formula, symmetry, functional, result
GaInPd2ScLa, P2/m, PBEsol+DMFT, largest lasting magnetic moment of any d shell in the paramagnetic regime 0.001 μB; largest instantaneous d-shell magnetic moment 0.750 μB; quasiparticle mass renormalization 1.005
Ta2SC, P6_3/mmc, DFT (r2SCAN), D_calc 12.29 g cm⁻³; mean nearest-neighbour (NN) spacing 2.304 Å; cell parameter a 3.320 Å; unit-cell parameter c 11.49 Å; average nearest-neighbor distance at the 3-coordinate Ta site 2.194 Å